Computed values

* LaVGe₃(11-20) surface in P6₃/mmc, hexagonal: r2SCAN meta-GGA workfunction 4.31 eV
* CaNi₂Ge₂(105) surface in I4/mmm, tetragonal, no spin: r2SCAN meta-GGA workfunction 3.65 eV
* AuGa in Pnma, (210) surface: r2SCAN meta-GGA workfunction 4.66 eV
* Fe₈Pt(103) surface in I4/mmm, tetragonal: r2SCAN meta-GGA workfunction 4.10 eV
* Co₄Pt₃(103) surface in I4/mmm, tetragonal: r2SCAN meta-GGA workfunction 4.84 eV
* Fe₂CoB₂(201) surface in P4/mbm, tetragonal: r2SCAN meta-GGA workfunction 5.09 eV
* Pt₆Si₅(001) surface in P2₁/m, monoclinic: r2SCAN meta-GGA workfunction 5.11 eV
* RaPd₃P₂(20-1) surface in C2/m, monoclinic: r2SCAN meta-GGA workfunction 3.02 eV
* MnFe4 in Fmmm, (010) surface: r2SCAN meta-GGA workfunction 4.51 eV
* Fe₂Co₃Al(11-20) surface in P-3m1, trigonal: r2SCAN meta-GGA workfunction 4.86 eV
* Ba3Ga2Al3 in P63/mmc, (0001) surface: r2SCAN meta-GGA workfunction 2.33 eV
* C14 Laves phase ScTc₂(0001) surface in P6₃/mmc, hexagonal: r2SCAN meta-GGA workfunction 2.95 eV